W diffusion along the coincidence interface of Ir(111) with Si-terminated 3C-SiC(111), matched at 4:3 surface cells, rotated by 30°, SiC strained by 1.9% and 1.9% | RPBE (remark: the same calculation in r2SCAN missed its lab check; an idealized interface) | E_m of the substitutional W–Ir vacancy pair along [-101]: 2.93 eV | E_m of the substitutional W–Ir vacancy pair along [1-21]: 2.93 eV